DFT results

| Formula | Symmetry | Functional | Result |
|---|---|---|---|
| YRhSb2 | P4/nmm | r2SCAN meta-GGA | resistivity times mean free path along worst axis 31.5 ×10⁻¹⁶ Ω m²; spin polarisation of current 20 % |
| Ga4AgCa5 | No. 123 | r2SCAN meta-GGA | mean Bader charge (Ca) 1.31 e; mean Bader charge (Ag) -1.27 e; mean Bader charge (Ga) -1.32 e |